* CuAg3Bi2O6 (space group Pc): PBEsol average nearest-neighbor distance around Ag (CN = 2) 2.188 Å, average nearest-neighbor distance around Cu (CN = 2) 1.807 Å
* AgAu3O4 (space group P-1): r2SCAN average nearest-neighbor distance around Ag (CN = 2) 2.080 Å
* monoclinic sodium silver lead selenide NaAgPbSe2 (space group P2/c, No. 13): HSE06 average nearest-neighbor distance around Ag (CN = 2) 2.452 Å
* monoclinic copper silver gold oxide CuAg3Au4O8 (space group Pm, No. 6): rev-vdW-DF2 average nearest-neighbor distance around Ag (CN = 2) 2.076 Å, average nearest-neighbor distance around Cu (CN = 2) 1.841 Å